First-principles data

With DFT-r2SCAN, we obtain for tetragonal Fe₂SiO₄ (I4̄2d) a computed bandgap of 0.8 eV. With DFT-r2SCAN, we obtain for rhombohedral Cr₂GeC (R3̄m) a computed bandgap of 0.0 eV. Measurements on Cr2GeC (Cr2AlC type, P63/mmc) find a band gap of 0 eV (a metal, no gap). Calculations on cubic BaO (I4̄3d) with DD-r²SCANH with spin-orbit coupling yield a computed bandgap of 4.4 eV. In the lab, BaO (NaCl structure, Fm-3m) shows a band gap of 3.98 eV (2 K, direct, at X). Calculations on rhombohedral CaSrO₂ (R3̄m) (treated as non-magnetic) with DFT-r2SCAN yield a computed bandgap of 3.9 eV. Calculations on orthorhombic TaHfBiO₆ (Pna2₁) with DFT-HSE06 yield a computed bandgap of 4.9 eV. Calculations on monoclinic AlZn₃Sb₃ (C2/c) with r²SCAN+rVV10 yield a computed bandgap of 0.0 eV. Calculations on SrTcO3 (Cmc21) with DFT-HSE06 yield a computed bandgap of 2.8 eV. Calculations on orthorhombic TiK₃Te₃ (Cmce) with DFT-HSE06 yield a computed bandgap of 2.2 eV. Calculations on triclinic WSnO₅ (P1̄) with r²SCAN+rVV10 yield a computed bandgap of 3.2 eV. With DFT-r2SCAN, we obtain for rhombohedral Zn₂Fe₅V₃ (R3m) a computed bandgap of 0.0 eV. With DFT-HSE06, we obtain for triclinic Zn₃P₂O₈ (P1̄) a computed bandgap of 5.3 eV. Calculations on orthorhombic ZnRb₂Sb₂Te₅ (Pnma) with HSEsol yield a computed bandgap of 1.2 eV. With DFT-HSE06, we obtain for monoclinic Ti₄Tl₂O₉ (C2/m) a computed bandgap of 3.8 eV. With r²SCAN+rVV10, we obtain for orthorhombic GeSi₂Te₅ (Cmcm) a computed bandgap of 0.0 eV. With r²SCAN+rVV10, we obtain for orthorhombic Ge₂Te (Cmcm) a computed bandgap of 0.0 eV. Calculations on α-Mo₃Bi₂O₁₂ with DFT-HSE06 yield a computed bandgap of 3.5 eV. Experimentally, it has a band gap of 2.88 eV. Calculations on tetragonal Sn₃Zn₁₁Ge₄Sb₂Te₁₀ (I4̄m2) with DFT-HSE06 yield a computed bandgap of 0.3 eV. With r²SCAN+rVV10, we obtain for monoclinic CrZn₂S₄ (P2₁/m) a computed bandgap of 0.2 eV. With G0W0 with spin-orbit coupling, we obtain for orthorhombic SbC₂N₂F₅ (Cmcm) a computed bandgap of 9.6 eV. With r²SCAN+rVV10, we obtain for Ti2Ni3Bi3 (Imm2) a computed bandgap of 0.0 eV. With r²SCAN+rVV10, we obtain for trigonal Bi₉AgLi₂₆ (P31m) a computed bandgap of 0.7 eV. With DFT-r2SCAN, we obtain for trigonal Cr₄Ti₅ (P3̄m1) a computed bandgap of 0.0 eV. With DFT-HSE06, we obtain for tetragonal CrSrN₂ (I4̄2d) a computed bandgap of 0.1 eV. Calculations on orthorhombic Ti₂BiO₅ (Pbam) with r²SCAN+U+rVV10 yield a computed bandgap of 0.6 eV.